First-principles data

Within r2SCAN, the (010) surface of Ga6WTi (C2/m) (5.7 Å film) is found to have a N(E) within ~0.2 eV of E_F of 0.518 states/eV per atom. Within BLYP, the (101) surface of CuO (P4_2/mmc) (5.0 Å film) is found to have a N(E) within ~0.2 eV of E_F of 0.774 states/eV per atom. The (0001) surface of hcp Ru (P63/mmc) (12.7 Å film) was studied in PBE, where its N(E) within ~0.2 eV of E_F equals 0.979 states/eV per atom. Within PBEsol, the (100) surface of face-centered tetragonal In (6.7 Å film) (remark: doubtful) is found to have a N(E) within ~0.2 eV of E_F of 0.504 states/eV per atom. Within PBE, the (010) surface of Ni2GaAs (Pmc21) (5.8 Å film) (remark: doubtful) is found to have a N(E) within ~0.2 eV of E_F of 0.616 states/eV per atom. The (001) surface of AuBe (P213) (11.6 Å film) was studied in PBEsol, where its N(E) within ~0.2 eV of E_F equals 0.216 states/eV per atom. The (010) surface of Ga2ZrScGe2 (Amm2) (5.8 Å film) was studied in PBEsol (remark: doubtful), where its N(E) within ~0.2 eV of E_F equals 0.547 states/eV per atom. The (11-20) surface of NbVCO (R3m) (6.1 Å film) was studied in PBEsol, where its N(E) within ~0.2 eV of E_F equals 0.606 states/eV per atom. Within PW91, gamma-CuTi is found to have a N(E) within ~0.2 eV of E_F of 0.617 states/eV per atom and an average electron speed at the Fermi level of 3.875 10⁵ m/s. The (100) surface of NiPtSi2 (Pmn2_1) (3.5 Å film) was studied in PBE, where its N(E) within ~0.2 eV of E_F equals 0.722 states/eV per atom. The (010) surface of NiCoB2 (Amm2) (7.3 Å film) was studied in PBE, where its N(E) within ~0.2 eV of E_F equals 0.606 states/eV per atom. The (010) surface of TiZrSi2 (Pmc2_1) (10.3 Å film) was studied in r2SCAN, where its N(E) within ~0.2 eV of E_F equals 0.648 states/eV per atom.